{"compound": "Zn₄PdBa₂Ge₃", "space_group": "C222, no. 21", "system": "Al_{Zn} center (site 3 of 3), 1-in-12 replacement", "method": "PET-OMAD-S (machine-learned potential)", "substitution energy E_sub [eV]": -0.37}
{"compound": "AlNi₄", "space_group": "C2/m, no. 12", "system": "Sn_{Al} center, 1-in-6 replacement", "method": "SevenNet-0 (machine-learned potential)", "substitution energy E_sub [eV]": 1.06}
{"compound": "Ca3Co2O6", "space_group": "R-3c", "system": "Pt substituting for Co (site 1 of 2), 1 in 8", "method": "HSE06 hybrid DFT", "remark": "doubtful: it includes the strain energy of another functional's geometry", "substitution energy E_sub [eV]": 2.93}
{"compound": "A15 IrV₃", "system": "Au_{Ir} center, 1-in-8 replacement", "method": "HSE06 hybrid DFT", "substitution energy E_sub [eV]": 2.39}
{"compound": "BaHfS3", "space_group": "Cmmm", "system": "I substituting for S (6-fold site), 1 in 18", "method": "r2SCAN meta-GGA", "substitution energy E_sub [eV]": 1.52}
{"compound": "InCaSrN", "space_group": "Cmcm, no. 63", "system": "Pb_{Ca} center, 1-in-8 replacement", "method": "TM", "remark": "doubtful: it includes the strain energy of another functional's geometry", "substitution energy E_sub [eV]": 1.31}
{"compound": "V3Fe", "space_group": "Pm-3n", "system": "Mn substituting for Fe, 1 in 8", "method": "r2SCAN meta-GGA", "substitution energy E_sub [eV]": 0.10}
{"compound": "3R β-CuCNS", "space_group": "R3m", "system": "Se substituting for Cu, 1 in 16", "method": "HSE06 hybrid DFT", "substitution energy E_sub [eV]": 3.30}
{"compound": "Ni₃Co₃FeMn", "space_group": "Pmmm, no. 47", "system": "Mn-site vanadium, 1-in-4 replacement", "method": "r2SCAN meta-GGA", "remark": "doubtful", "substitution energy E_sub [eV]": 0.03}
{"compound": "ordered Hg₀.₂₅Zn₀.₇₅S", "space_group": "P-43m, no. 215", "system": "Cd_{Hg} center, 1-in-4 replacement", "method": "DFT-LDA", "remark": "doubtful: it includes the strain energy of another functional's geometry", "substitution energy E_sub [eV]": -0.77}
{"compound": "InAsS", "space_group": "P2₁/m, no. 11", "system": "Cd_{In} center, 1-in-8 replacement", "method": "vdW-DF-cx", "remark": "doubtful: it includes the strain energy of another functional's geometry", "substitution energy E_sub [eV]": 0.28}
{"compound": "Ca2IrPt3Al4", "space_group": "C222", "system": "Ga substituting for Al (site 1 of 3), 1 in 12", "method": "DFT (PBEsol)", "substitution energy E_sub [eV]": 0.35}